Simulation summary

Crystal; System; Method; Remark; Result
anatase (TiO2); fluorine–magnesium complex (FO–MgTi), charge -1, atom: Ti with 5 O at 1.83 to 2.03 Å and 1 F at 2.07 Å, 2.1 Å from the defect; DFT-r2SCAN; -; "ground-state partial charge on titanium from Bader analysis 2.31 e; Bader charge difference Δq of Ti (defective minus pristine crystal) -0.02 e"
bare TiN (100) substrate; "surface Ti atom (bonded to 5 N, and to O of the adsorbate; level with the adsorbate-free surface's top heavy atom; one of 3 alike) beside reacted MeSO3H (split into CH3O2S (on Ti) and OH (on Ti)), surface coverage 0.86 nm⁻²"; r2SCAN on r2SCAN+rVV10 geometries; other products may be lower; "Bader effective charge of titanium in the ground state 1.94 e; Bader atomic charge q(Ti) in the core-hole final state, hole charge counted 1.56 e; initial-state Ti 2p3/2 CLS range over like atoms (max − min) 0.25 eV"
clean C54-TiSi2(001) slab; "surface Ti atom (bonded to 8 Si, and to O of the adsorbate; level with the adsorbate-free surface's top heavy atom; one of 2 alike) beside intact adsorbed EtCOOH, surface coverage 0.64 nm⁻²"; r2SCAN on r2SCAN+rVV10 geometries; "the thin slab distorts; the surface is metastable, as it has a lower form; a bond of the surface opens"; "Bader effective charge of titanium in the ground state 1.28 e; Bader atomic charge q(Ti) in the core-hole final state, hole charge counted 0.89 e"